According to hybrid DFT (HSE06), ε-cobalt (space group P4132) has an electronic DOS in a window of about ±0.4 eV centered on the Fermi energy of 0.322 states/eV per atom, a spin polarization near the Fermi level of -41.39 % and a maximum atom-resolved spin moment of 2.046 Bohr magnetons. Experimentally, Co (phase not stated) has an ordered moment of 1.71 μB (for Co, spin moment, 3d plus 4s, neutron diffraction).
According to DFT (r2SCAN), Fe4CoNi15 (space group P4/mmm) (at 3 GPa) has an electronic DOS in a window of about ±0.4 eV centered on the Fermi energy of 0.709 states/eV per atom, a spin polarization near the Fermi level of -59.89 % and a maximum atom-resolved spin moment of 3.195 Bohr magnetons.
According to r2SCAN+rVV10, Mo2Ta2S3Te5 (space group P3m1) (cell parameters taken from Mo2V2S3Te5) has an electronic DOS in a window of about ±0.4 eV centered on the Fermi energy of 0.354 states/eV per atom, a spin polarization near the Fermi level of -11.33 % and a maximum atom-resolved spin moment of 0.394 Bohr magnetons.
According to OFR2, RhIn3 intermetallic (space group P42/mnm) (under 4 GPa) has an electronic DOS in a window of about ±0.4 eV centered on the Fermi energy of 0.294 states/eV per atom.
At the DFT (r2SCAN) level, MgMnCu4Zn2 intermetallic (space group P4/mmm) shows an electronic DOS in a window of about ±0.4 eV centered on the Fermi energy of 0.306 states/eV per atom and a maximum atom-resolved spin moment of 3.936 Bohr magnetons.
According to BEEF-vdW, Nb5WC3N3 (space group P3m1) (-0.75% equibiaxial strain in (10-10)) has an electronic DOS in a window of about ±0.4 eV centered on the Fermi energy of 0.386 states/eV per atom.
According to HISS, NbFeNi intermetallic (space group Pma2) has an electronic DOS in a window of about ±0.4 eV centered on the Fermi energy of 0.567 states/eV per atom, a spin polarization near the Fermi level of 11.73 % and a maximum atom-resolved spin moment of 3.321 Bohr magnetons.
At the DFT-PBEsol level, Nb3HfO8 (niobium hafnium oxide) (space group Pmmm) shows an electronic DOS in a window of about ±0.4 eV centered on the Fermi energy of 0.455 states/eV per atom.